DFT results

r²SCAN+rVV10 predicts that MnGa2TeSe3 (space group P1) has a mean net atomic charge of Mn from Bader analysis of 1.08 e, a mean net atomic charge of Ga from Bader analysis of 0.98 e, a mean net atomic charge of Te from Bader analysis of -0.55 e and a mean net atomic charge of Se from Bader analysis of -0.83 e.